First-principles data

monoclinic C2H6Hg2O6Se2 [C2/c, No. 15], at 6 gigapascals
functional: RS-DDH
calculated band gap E_g: 3.94 eV

Ar [Fm-3m], at 4 GPa
functional: PBEsol0
calculated band gap E_g: 11.42 eV
measured: Ar (solid) at ambient pressure: band gap = 14.2 eV (between occupied and unoccupied single-particle bands)

monoclinic CsAgAu2Se2 [C2/m, No. 12], (001) plane strained biaxially by +1.6%, remaining dimensions unchanged
functional: HSE06 hybrid DFT
calculated band gap E_g: 2.70 eV

tetragonal Ti5RuFe4 [P4/mmm, No. 123], uniaxial strain ∥ [110]: +2.4%
functional: HSE06 hybrid DFT
calculated band gap E_g: 0.00 eV

rhombohedral NaYSSe [R3m, No. 160]
functional: HSE06 hybrid DFT
calculated band gap E_g: 2.91 eV

CuHg2GaTe4 [I-42m]
functional: DFT (PBEsol)
calculated band gap E_g: 0.00 eV

tetragonal AuAlO2 [I-42d, No. 122], lattice parameters set to AgAlO2 values
functional: DFT (PBEsol)
calculated band gap E_g: 0.00 eV

Nb2As2P [Cm], on the lattice of Mo2As2P
functional: HSE06 hybrid DFT
calculated band gap E_g: 0.00 eV

CuCrO4 [Cmcm], -0.8% uniaxial strain along [100]
functional: DFT (PBEsol)
remark: doubtful: this method may have relaxed the cell to another structure than the given one
calculated band gap E_g: 0.00 eV

orthorhombic Cs2SrClI3 [Immm, No. 71]
functional: r2SCAN meta-GGA
calculated band gap E_g: 4.56 eV

tetragonal Hf4CrC2N3 [I4mm, No. 107], lattice parameters set to Ti4CrC2N3 values
functional: HSE06 hybrid DFT
calculated band gap E_g: 0.00 eV

Pt6Zn3Al2Ga [Cmmm]
functional: HSE06 hybrid DFT
calculated band gap E_g: 0.00 eV